Calculated properties

Crystal  Symmetry  System  Method  HSE06-D4 adsorption energy of CO [eV]
beta-Al$_2$O$_5$Ti  -  (011) facet  the study of adsorption in HSE06+D4 (starting from r²SCAN's structures)  -0.47
BiGeTe3  P-31m  (0001) surface  the study of adsorption in HSE06+D4 (starting from r²SCAN+rVV10's structures)  -0.10